Crystal & Space group & measured & Method & E_f [eV/atom] \\
\hline
Ba₃Sb & No. 62 & - & r2SCAN+rVV10 & -0.80 \\
Y₃ZnTe₂ & No. 71 & - & r2SCAN+rVV10 & -1.15 \\
Sr₂Ga₂SiO₇ & No. 4 & - & r2SCAN & -2.83 \\
Ni₂₅Si₉ & No. 147 & - & r2SCAN & -0.44 \\
K₂LaPu₃O₁₂ & No. 12 & - & r2SCAN+U & -2.65 \\
CsAg₄Pb₃Cl₁₂ & No. 155 & - & r2SCAN+rVV10 & -1.06 \\
ScPd₅Zn₂ & No. 139 & - & r2SCAN & -0.72 \\
Na₈As₂Po & No. 71 & - & r2SCAN+rVV10 & -0.64 \\
K2TeBr6 & P4/mnc & - & r2SCAN+rVV10 & -1.15 \\
Ba₂LuNpO₆ & No. 225 & - & r2SCAN+U & -3.47 \\
Zr₃Pt₂In₃ & No. 189 & - & r2SCAN & -0.80 \\
SrNiF₄ & No. 36 & - & r2SCAN+U & -3.27 \\
PdSnBi & No. 216 & - & r2SCAN+rVV10 & -0.23 \\
CaSb₂O(PO₄)₂ & No. 62 & - & r2SCAN & -2.19 \\
SrPtSn2 & Cmcm & - & r2SCAN & -0.81 \\
Ca2Cu3AgGe4 & P-4m2 & - & r2SCAN & -0.33 \\
Cs3Cu2O4 & Cmcm & - & r2SCAN & -1.17 \\
Zr₄VN₄ & No. 87 & - & r2SCAN & -1.64 \\
TiNiRhPd & No. 47 & - & r2SCAN & -0.58 \\
In5Ga4 & C2/m & - & r2SCAN & 0.06 \\
AuZn₃ & No. 223 & formation enthalpy -93.8 kJ/mol (298 K) & r2SCAN & -0.18 \\
CeCmBr6 & Amm2 & - & r2SCAN+rVV10 & -2.12 \\
C₁₂H₄CoS₁₂ & No. 2 & - & r2SCAN+rVV10 & 0.19 \\
GdPSe₂S₂ & No. 2 & - & r2SCAN+rVV10 & -1.10 \\
IrPtSn₂ & No. 51 & - & r2SCAN & -0.44 \\
K₃NaIr₂O₉ & No. 194 & - & r2SCAN & -1.22 \\
MgRuO₄ & No. 14 & - & r2SCAN & -1.58 \\
HgMnAl₄Se₈ & No. 81 & - & r2SCAN+rVV10 & -0.90 \\
Rb₂Hg₂CrBr₄ & No. 139 & - & r2SCAN+rVV10 & -1.20 \\
CuSnSb & No. 156 & - & r2SCAN+rVV10 & 0.10 \\
SrZn₂InGa & No. 44 & - & r2SCAN & -0.38 \\
TaNi₉Ga₂ & No. 123 & - & r2SCAN & -0.32 \\